Within DFT (PBEsol), ZnNbF6 [P312] (at a pressure of 20 GPa) (remark: without LO-TO splitting) is found to have a highest phonon wavenumber at q = 0 (without LO–TO splitting) of 676 cm^-1.
MgCdSSe [P3m1] was studied in r2SCAN+D4, where its relative permittivity ε_r (electronic contribution, averaged over directions) equals 4.820 and its n_∞ (orientational average) equals 2.195.
Within r2SCAN meta-GGA, CaAu2GaGe [I4mm] (using the CaRh2GaGe cell parameters) is found to have a (ρλ)_c of 11.59 10⁻¹⁶ Ω m².
Within TM, BeZn3Te4 [P-43m] (-1.5% biaxial strain in the (001) plane) is found to have a calculated band-gap energy of 1.9 eV.
Within DFT (PBEsol), BaPtZn [P6_3/mmc] (uniaxial strain ε = -1% along [11-20]) is found to have a density of states N(E) averaged over approximately E_F ± 0.2 eV of 0.465 states/eV per atom, an E(ε) − E(0) of 0.367 meV per atom and an applied uniaxial stress (σ > 0 for tension) of -0.438 GPa.
LiAg2Al3O6 [C2/m] was studied in r2SCAN meta-GGA, where its lowest Γ-point phonon frequency excluding acoustic modes (imaginary reported as negative) equals 101.9 cm^-1, its relative permittivity ε_r (electronic contribution, averaged over directions) equals 4.214 and its n_∞ (orientational average) equals 2.053.
Within SevenNet-0 (machine-learned potential), CoPt3O6 [Cmmm] (at 4 GPa) (remark: not the ground state) is found to have a cell volume per atom of 11 Å3/atom.
Within OFR2, MgZn2Te3 [P31m] is found to have a formation energy from the elements of -0.6 eV/atom.
Within HSE06 hybrid DFT, TiTaMg2 [P4/mmm] (on the lattice of TiTaIn2) is found to have a density of states N(E) averaged over approximately E_F ± 0.2 eV of 0.583 states/eV per atom, a spin polarization P close to the Fermi level of -5.25 % and a max. atomic spin moment m_s of 1.241 Bohr magnetons.
ScTiCo4Al2 [P4/mmm] was studied in DFT (PBEsol), where its magnetic moment equals 0.0 μ_B/atom.
Within PET-OMAD-S (machine-learned potential), In2GaSb2As [P3m1] (remark: metallic, and in good metals electrons carry most of the heat; the lattice part leaves out scattering by electrons, so may be too high) is found to have a lowest Γ-point phonon frequency excluding acoustic modes (imaginary reported as negative) of 29.74 cm^-1, a direction-averaged lattice contribution to the thermal conductivity at 300 K of 7.568 W/m·K, a κ_L perpendicular to c at 300 K of 8.300 W/m·K, a c-axis κ_lat at 300 K of 6.104 W/m·K and a Tr(κ_L)/3 at 300 K with zero isotopic mass variance of 7.601 W/m·K.
Within DFT (PBEsol), GaB2NAs2 [P3m1] is found to have a compression modulus of 142 GPa.
Within PET-MAD-S 1.6 (machine-learned potential), Ti3MoSi2 [Fmm2] is found to have a transverse sound velocity v_t of the polycrystalline aggregate of 4.188 km s⁻¹ and a Debye temperature derived from elastic moduli of 559.1 K.
CrAlH6 [R-3] was studied in AK13, where its magnetic moment equals 0.4 μ_B/atom.
Zr2TiN [P6_3/mmc] was studied in HSEsol, where its cell volume per atom equals 16 Å3/atom.
Within DFT-LDA, SnGe3S2Se2 [R3m] ((0001) in-plane biaxial strain of -1.5%) is found to have a calculated band-gap energy of 0.0 eV.